DFT results

compound	space group	system	method	remark	result
amorphous HfO2 with 6.7 F per nm²	-	ligand transfer F* + AlCl2(CH3) → Cl* + AlFCl(CH3), which hands Cl to a top Hf atom (originally bonded to 5 F and 1 O), 1.19 nm² cell	r²SCAN+rVV10	this method missed its lab check on barriers; a higher saddle may lie on the way; one patch of a glass that a learned potential made; the surface is metastable, as it has a lower form	activation barrier (from the adsorbed state) 0.51 eV; transition-state energy (relative to the separated reactants) -1.72 eV; reverse barrier (from the adsorbed products) 0.38 eV; overall barrier (largest rise from any state to a later one, desorption included) 2.23 eV
monoclinic ZrO$_{2}$	P2$_{1}$/c	As$_{\mathrm{Zr}}$ defect, charge state -1, free-carrier scattering neglected, directionally averaged	PBEsol (partly with r²SCAN force constants) + T-matrix and Boltzmann transport	the same calculation in r2SCAN missed its lab check on dopants that give free carriers; the defect's scattering is probably a little low; the host's anharmonic force constants fit less well than usual	lattice thermal conductivity at 300 K (1e17 defects/cm³) 10.7 W/(m K); lattice thermal conductivity at 300 K (1e18 defects/cm³) 10.7 W/(m K); lattice thermal conductivity at 300 K (1e19 defects/cm³) 10.6 W/(m K); lattice thermal conductivity at 300 K (1e20 defects/cm³) 9.82 W/(m K); lattice thermal conductivity at 300 K (1e21 defects/cm³) 6.71 W/(m K)
3C-SiC	-	Y$_{\mathrm{C}}$ defect, q = +3, Y relaxed off-site, no electron–phonon scattering	PBEsol (partly with r²SCAN force constants) + T-matrix and Boltzmann transport	the same calculation in r2SCAN missed its lab check on dopants that give free carriers; the defect's scattering is probably a little low; may not be converged in the phonon mesh; from a small supercell, whose images affect the defect strongly	lattice thermal conductivity at 300 K (1e17 defects/cm³) 479 W/(m K); lattice thermal conductivity at 300 K (1e18 defects/cm³) 452 W/(m K); lattice thermal conductivity at 300 K (1e19 defects/cm³) 325 W/(m K); lattice thermal conductivity at 300 K (1e20 defects/cm³) 136 W/(m K)
bare (110) face of tungsten	-	phenol adsorbed, surface cell area 1.13 nm²	transition-state theory on r²SCAN+rVV10	-	Arrhenius activation energy of molecular desorption (250 °C) 3.19 eV; log10 of the prefactor of molecular desorption in s⁻¹ (250 °C) 19.0; log10 of the rate constant of molecular desorption in s⁻¹ (150 °C) -19.0; log10 of the rate constant of molecular desorption in s⁻¹ (250 °C) -11.7; log10 of the rate constant of molecular desorption in s⁻¹ (350 °C) -6.8; log10 of the rate constant of molecular desorption in s⁻¹ (450 °C) -3.3
gaseous SiHF	-	name: fluorosilylene	ωB97X-D3(BJ)	-	Si-H distance 1.534 Å; Si-F distance 1.617 Å; F-Si-H angle 96 degrees
Re	P6$_{3}$/mmc	slip by 1/3[-12-10] on the (10-11) plane	PBEsol on r²SCAN geometries	not checked against measurements	unstable stacking fault energy (relaxed only along the normal) 1816 mJ/m²
interstitial O in amorphous InGaZnO4 (cooled at 3 K/ps)	-	at a site where it rests at charge 0 as a peroxide ion, with O bonded to Ga at 2.02 Å, In at 2.22 Å, and O bonded to In at 2.16 Å, In at 2.24 Å, Fermi level at the conduction band minimum, against ½O2	HSE06	a learned potential made the glass; not checked against measurements, and a related check on crystals missed; one site in one model	formation energy (charge 0) 1.29 eV; formation energy (charge -2) -0.76 eV
*MoOI → *MoO + *I over Mo(110)	-	-	harmonic transition-state theory on RPBE//rev-vdW-DF2	-	log10 of the forward rate constant in s⁻¹ (200 °C) 9.4; log10 of the forward rate constant in s⁻¹ (300 °C) 10.0; log10 of the forward rate constant in s⁻¹ (400 °C) 10.3; log10 of the backward rate constant in s⁻¹ (300 °C, per site at unit coverages) 11.8
adsorbate-free Rh (111) facet	-	O atom (in CO; bonded to C; one of 2 alike) of reacted W(CO)6 (split into C4O4W (on Rh) and 2 × CO (on Rh)), at a coverage of 1.01/nm²	r²SCAN on r²SCAN+rVV10 geometries	other products may be lower	Bader charge of O (ground state) -1.08 e; Bader charge of O (with the core hole, counting its charge) -0.72 e; adsorbate's gain of Bader electrons with the core hole (which overstates the charge transfer) 0.93; range of the initial-state O 1s shifts over the like atoms (highest less lowest) 0.12 eV
In-Ga-Zn oxide (amorphous, 1:3:2 metal atomic ratio)	-	O atom (bonded to 1 In, 1 Ga and 1 Zn at 1.83 to 2.07 Å), quenched structure 5, no defects	LAK on r²SCAN geometries	such values missed their lab check; a learned potential made the glass	quadrupole coupling C_Q of ¹⁷O 4.90 MHz
gaseous SnCl2(OMe)	-	name: dichloro(methoxo)tin	ωB97M-V without VV10//ωB97X-D3(BJ)	not checked against measurements	mean static electronic polarizability 13.2 Å³
gas-phase fragmentation of precursor ion GaCl$_{2}$(OSiH$_{3}$)⁺ to product ion GaCl$_{2}$⁺ and neutral SiH$_{3}$O	-	-	ωB97M-V//ωB97X-D3(BJ)	not checked against measurements	dissociation energy at 0 K 2.13 eV
β-Si$_{3}$N$_{4}$(10-10) after N → 3 Cl substitution at 0.8 sites/nm² on the clean surface	-	1.32 nm² supercell	r²SCAN+rVV10	a rebuilt layer, which a real surface needn't reach; from a provisional projection	mean Cl-Si ICOHP (added Cl bonded to 1 Si) -7.89 eV; mean Cl-Si bond order ICOBI (added Cl bonded to 1 Si) 0.90
gaseous GaC3Cl2H9OSi, the monomer of Ga2(OSiMe3)2Cl4	-	from the crystal with space group P21/c, 2 formula units per primitive cell, hypothetical packing copied from the Al analogue	rev-vdW-DF2	-	dipole moment 1.90 D; lowest harmonic wavenumber 21 cm-1
c-Si	-	N$_{\mathrm{i}}$ defect	HSE06	a lower state may be missing; unreliable, as a larger cell changes the relaxation energy greatly; this method missed its lab check on levels	mean phonon energy (electron capture at charge +1) 24 meV
gas-phase unimolecular decomposition of the SeCl(NH$_{2}$) cation to Se(NH$_{2}$) + Cl⁺	-	-	ωB97M-V//ωB97X-D3(BJ)	not checked against measurements	dissociation energy at 0 K 6.84 eV